{"formula": "PbCo₂F₆", "sg": "P-31m", "xc": "DFT-HSE06", "remark": "doubtful: it includes the strain energy of another functional's geometry", "ΔE_f [eV atom⁻¹]": -2.53}
{"formula": "LiLa₂AuO₂Te₂", "sg": "P-4m2", "xc": "DFT-r2SCAN", "ΔE_f [eV atom⁻¹]": -2.32}
{"formula": "Ti₂I₃Br₃", "sg": "Amm2", "xc": "DFT-PBEsol", "remark": "doubtful: it includes the strain energy of another functional's geometry", "ΔE_f [eV atom⁻¹]": -1.24}
{"formula": "Ni₅Al₆", "sg": "Immm", "xc": "PET-OMat-S (machine-learned potential)", "ΔE_f [eV atom⁻¹]": -0.62}
{"formula": "In₃Ga₃Se₄Te₂", "case": "nanosheet", "xc": "DFT-PBEsol", "ΔE_f [eV atom⁻¹]": -0.40}
{"formula": "SnSe", "sg": "I4/mmm", "xc": "DFT-PBEsol", "ΔE_f [eV atom⁻¹]": -0.40, "expt.": "SnSe (SOL-B): formation enthalpy = -22.6 kcal/mol (298 K)"}
{"formula": "Mg₃Pb₃Se₅Te", "sg": "P3m1", "xc": "DFT-HSE06", "ΔE_f [eV atom⁻¹]": -0.84}
{"formula": "PtS", "sg": "P4₂/m", "xc": "DFT-r2SCAN", "ΔE_f [eV atom⁻¹]": -0.51, "expt.": "PtS (cooperite (B17), P42/mmc): formation enthalpy = -83.1 kJ/mol (298 K)"}
{"formula": "CaLi₄P₂", "sg": "R-3m", "xc": "DFT-HSE06", "remark": "doubtful: it includes the strain energy of another functional's geometry", "ΔE_f [eV atom⁻¹]": -0.92}
{"formula": "Nb₂Sn₃S₁₀", "sg": "C2/m", "xc": "HSE06+D3(BJ)", "remark": "doubtful: it includes the strain energy of another functional's geometry", "ΔE_f [eV atom⁻¹]": -0.78}
{"formula": "VTi₂Pt₂S₁₀", "sg": "P-3m1", "xc": "SCAN+rVV10", "remark": "doubtful: it includes the strain energy of another functional's geometry", "ΔE_f [eV atom⁻¹]": -1.06}
{"formula": "MgAlAsSe", "sg": "R3m", "xc": "DFT-r2SCAN", "ΔE_f [eV atom⁻¹]": -1.00}